Simulation summary

Q: What does r2SCAN give for the scandium nickel tin germanide Sc<sub>4</sub>Ni<sub>6</sub>Sn<sub>3</sub>Ge (Pm, No. 6)?
A: The calculated density is 7.005 g cm⁻³, the avg. NN distance r<sub>NN</sub> is 2.588 Å, the lattice constant a is 7.483 Å, the lattice constant b is 4.295 Å, the unit-cell edge length c is 7.525 Å and the angle between the a and c axes of the conventional cell is 109.7 deg.

Task: estimate the HSE06 result for CdZn<sub>3</sub>S<sub>3</sub>Se (Cm, No. 8).
Answer: lattice constant a 14.70 Å, lattice constant b 3.954 Å and unit-cell edge length c 6.876 Å